{"compound": "monoclinic Y2NiPt", "space_group": "No. 11", "method": "DFT-r2SCAN", "per-atom electron population of the occupied Y(4d) states": 2.0, "band center ε_4d − E_F of occupied Y states [eV]": -2.31, "per-atom electron population of the occupied Ni(3d) states": 8.9, "band center ε_3d − E_F of occupied Ni states [eV]": -1.68, "per-atom electron population of the occupied Pt(5d) states": 9.0, "band center ε_5d − E_F of occupied Pt states [eV]": -3.59}
{"compound": "triclinic Mn3CrSn2(PO4)6", "space_group": "No. 1", "method": "r²SCAN+U", "C44 [GPa]": 38.6, "C55 [GPa]": 38.8, "C66 [GPa]": 35.5, "C14 [GPa]": -4.2, "C15 [GPa]": -13.9, "C16 [GPa]": -1.7}
{"compound": "monoclinic Rb2IrH7", "space_group": "No. 15", "method": "r²SCAN shifted to the HSE06 gap", "threshold energy for direct absorption of 1 per micrometer [eV]": 5.51, "calculated energy difference ΔE (absorption onset minus band gap) [eV]": 0.27, "threshold energy for direct absorption of 10 per micrometer [eV]": 6.04, "direct contribution to the absorption coefficient at 589 nm [per μm]": 0.00, "ideal PCE at 0.5 μm absorber thickness (direct transitions only) [%]": 0.0}
{"compound": "orthorhombic Ta2Ru5Si", "space_group": "No. 55", "method": "DFT-r2SCAN", "per-atom electron population of the occupied Ta(5d) states": 3.7, "band center ε_5d − E_F of occupied Ta states [eV]": -3.31, "per-atom electron population of the occupied Ru(4d) states": 7.3, "band center ε_4d − E_F of occupied Ru states [eV]": -2.79, "per-atom electron population of the occupied Si(3p) states": 2.8, "band center ε_3p − E_F of occupied Si states [eV]": -4.26}